Computed values

Crystal; Space group; System; Theory; Lattice thermal conductivity within one 100 nm grain (a) [W/(m K)]; Lattice thermal conductivity within one 100 nm grain (b) [W/(m K)]; Lattice thermal conductivity within one 100 nm grain (c) [W/(m K)]
Sr5Au2O8; I4/mmm; at 300 K; r²SCAN; 3.2; 3.2; 3.8
orthorhombic GaCrS3; Pnma, #62; at 600 kelvin; r²SCAN; 2.1; 10; 2.4